Calculated properties

At the r2SCAN level, Ag at the Σ19 (331)[1-10] symmetric tilt grain boundary in fcc Cu (one solute atom per 1.11 nm²) (remark: this method missed its lab check) shows a segregation energy from a substitutional site in bulk Cu (negative if bound) (most stable site) of -0.34 eV.

At the r2SCAN level, Bi at the coincidence interface of Cu(111) with N-terminated TiN(111) (substituting on the most compressed Cu site, one solute atom per 0.66 nm², matched at 4:3 surface cells, rotated by 30°, TiN strained by -2.4% and -2.4%) (remark: not checked against measurements; an idealized interface, with no sites tried inside the TiN) shows a segregation energy from a substitutional site in bulk Cu (negative if bound) of 0.67 eV.

According to RPBE, platinum at the coincidence-lattice interface between the (111) face of Cu and the (0001) face of Ru (interfacial solute density of one atom per 0.72 nm², 13:12 surface cells in coincidence at 16.1°, ruthenium layer strained by -2.7% and -2.7%) (remark: not checked against measurements; an idealized interface, with no sites tried inside the Ru) has a segregation energy from a substitutional site in bulk Cu (negative if bound) (most stable site) of -0.02 eV.

According to PBEsol, Pd at the coincidence-site-lattice (CSL) interface of Cu(111) and trigonal Ta2N(0001) with Ta termination (solute coverage 1 atom per 0.72 nm², 13:9 coincidence cell, 13.9° rotation, Ta2N strained -1.2% and -1.2%) (remark: not checked against measurements; an idealized interface, with no sites tried inside the Ta2N) has a segregation energy from a substitutional site in bulk Cu (negative if bound) (most stable site) of -0.08 eV.

According to r2SCAN, indium at the coincidence-lattice interface of copper (111) with the nitrogen-terminated (0001) face of WC-type TaN (solute at the most compressed of the Cu sites, 0.66 nm² of interface per solute, matching 4:3 surface unit cells, rotated 30°, TaN at -0.6% and -0.6% strain) (remark: not checked against measurements; an idealized interface, with no sites tried inside the TaN) has a segregation energy from a substitutional site in bulk Cu (negative if bound) of 0.46 eV.

At the r2SCAN level, Si impurity at the coincidence-matched Cu(111)/Ta(110) (bcc) heterointerface (substituting on the most open Cu site, one solute atom per 0.78 nm², matched at 14:10 surface cells, rotated by 10.2°, Ta strained by 3.1% and -2.7%) (remark: not checked against measurements; an idealized interface, with no sites tried inside the Ta) shows a segregation energy from a substitutional site in bulk Cu (negative if bound) of -0.34 eV.

At the r2SCAN level, Cl-segregated Cu(111)/wz-AlN(000-1) coincidence interface, N-terminated (most open Cu site, solute density 1/0.72 nm⁻², coincidence cell 13:9, twist 13.9°, ε(AlN) = -2.2%, -2.2%) (remark: not checked against measurements; an idealized interface, with no sites tried inside the AlN) shows a segregation energy from a substitutional site in bulk Cu (negative if bound) of -1.12 eV.

At the PBEsol level, Mn at the coincidence interface of Cu(111) with O-terminated α-quartz SiO2(0001) (one solute atom per 0.66 nm², matched at 4:1 surface cells, rotated by 0°, SiO2 strained by 2.8% and 2.8%) (remark: not checked against measurements; an idealized interface, with no sites tried inside the SiO2) shows a segregation energy from a substitutional site in bulk Cu (negative if bound) (most stable site) of -0.97 eV.